Calculations on Ca$_{2}$MgTe$_{3}$ (P-3m1) with r2SCAN+D4 (remark: without LO-TO splitting) yield an ω$_{max}$(Γ) of 248 cm-1.

With HSE06, we obtain for Cs$_{2}$ZnGeTe$_{4}$ (I-42m) a computed minimum direct band gap of 1.961 eV.

Calculations on ordered Sn$_{0.6}$Si$_{0.4}$ (Imm2) with HISS (remark: doubtful) yield a computed E$_{gap}$ of 0.40 eV.

Calculations on AlBiCl$_{6}$ (P312) with SevenNet-0+D3(BJ) (machine-learned potential) yield a compression modulus of 13 GPa.

Calculations on RbTl$_{2}$NbSe$_{4}$ (I-42m) with r2SCANh yield a computed E$_{gap}$ of 2.83 eV.

With PBEsol, we obtain for Ba$_{2}$Zn$_{4}$Al$_{2}$SiGe (Amm2) (-2.25% [001] uniaxial strain) a volume of 20.8 Å^3/atom.

With r²SCAN, we obtain for Ti$_{2}$N$_{2}$O (C2/m) (remark: without LO-TO splitting) an ω$_{max}$(Γ) of 698 cm-1.

Calculations on Hf$_{3}$Co (P4/mmm) with PBEsol+SOC yield an electronic density of states near the Fermi level (within about 0.2 eV) of 1.079 states/eV per atom.

Calculations on ferroelectric LiTaO$_{3}$ (R3c) (-0.8% equibiaxial strain in (10-10)) with r²SCAN (remark: without LO-TO splitting) yield an ω$_{max}$(Γ) of 924 cm-1.

With GFN1-xTB (tight binding), we obtain for Ge$_{7}$C (Cm) (remark: without LO-TO splitting) an ω$_{max}$(Γ) of 392 cm-1.

With r²SCAN, we obtain for Pb2Sn2S3Se (R-3m) a lowest optical phonon frequency at Γ (imaginary shown as negative) of -48.36 cm-1.

Calculations on TaPdGe$_{2}$ (P4/nmm) with r2SCAN+SOC yield a formation energy from the elements of -0.23 eV/atom.